{"compound": "α-AlF3(01-12) at the hexacoordinated surface site", "system": "reaction Al* + 3 F* + 2 Hdmae(g) → Al vacancy + AlF(dmae)2(g) + 2 HF(g) (dmae = 2-dimethylaminoethoxide) at a top Al atom (originally bonded to 6 F), 1.92 nm² slab cell", "method": "r²SCAN+rVV10", "remark": "this method missed its lab check on which materials etch", "total reaction energy per atom removed [eV]": 4.68}